* methylated amorphous SiO2 (a model of SiOCH), with 2.8 Si-CH3 and 1.4 OH per nm², reaction O-H* + BCl3 → O-BCl2* + HCl, 1.45 nm² cell, gas at 10 Pa: transition-state theory on optB88-vdW//r2SCAN+rVV10 (remark: r2SCAN+rVV10 missed its lab check on sticking probabilities; one patch of a glass that a learned potential made; the slab may have a lower form) log10 of the net rate per site in s⁻¹, ignoring competing reactions (150 °C) -0.2, log10 of the net rate per site in s⁻¹, ignoring competing reactions (250 °C) -0.2, log10 of the net rate per site in s⁻¹, ignoring competing reactions (350 °C) -0.1, log10 of the net rate per site in s⁻¹, ignoring competing reactions (450 °C) 0.0
* amorphous Si$_{3}$N$_{4}$ surface with 4.3 NH$_{2}$ nm⁻² and 4.3 NH nm⁻², reaction N-[C2H6ClSi]* + HfCl4 → N-HfCl3* + [C2H6ClSi]Cl at a full inhibitor layer of dichlorodimethylsilane (bound by SiMe2Cl2 + H* → SiC2H6Cl* + HCl; 2.6 per nm²), less one molecule per cell,, cell footprint 1.16 nm², gas pressure set to 10 Pa: transition-state theory on ωB97M-V//r2SCAN+rVV10 (remark: not checked against measurements; an unconfirmed saddle; its edge-sharing tetrahedra may be unusually reactive; one patch of a glass that a learned potential made; the slab has a lower form; with estimated vibrations) log10 of the net rate per site in s⁻¹, ignoring competing reactions (150 °C) -27.5, log10 of the net rate per site in s⁻¹, ignoring competing reactions (250 °C) -19.8, log10 of the net rate per site in s⁻¹, ignoring competing reactions (350 °C) -14.7